Simulation summary

Task: estimate the r²SCAN+rVV10 result for the band of the Si-H stretch of SiH3 bonded to O (2 modes per cell) at the reacting site after the step Hf-O-H* + SiH3(NiPr2) → Hf-O-SiH3* + HNiPr2 (earlier: HfCl4 binds at O-H and loses Cl as HCl, then H2O replaces the grafted group's Cl with OH, releasing HCl (three times)) on (101) surface of α-cristobalite SiO2 with 4.9 Q³ silanols/nm² (1.6 nm² per periodic cell) (remark: the product may have lower forms).
Answer: mean internuclear distance r of the bonds taking part in the stretch 1.482 Å and longitudinal interatomic force constant (Cartesian IFC) of the bond 16.7 eV/Å²

Task: estimate the r²SCAN-D4//ωB97X-D3(BJ) result for gaseous CoMe(CO)3 (name: tricarbonyl(methyl)cobalt) (remark: not checked against measurements).
Answer: E(neutral) − E(anion) at the anion's equilibrium geometry 2.55 eV